DFT results

We ran HSE on Al on Ti's site next to interstitial H in rutile TiO2 in P42/mnm (charge +1, spin 1/2, about C1 symmetry, nucleus: H with 1 O at 0.98 Å, part of the defect, 2.89 Å from the atom with the most spin) and found that its ¹H A-tensor principal component of least magnitude is -2.42 MHz, its ¹H principal hyperfine coupling constant (intermediate in magnitude) is -2.48 MHz and its largest-magnitude principal value of the ¹H hyperfine tensor is 5.61 MHz.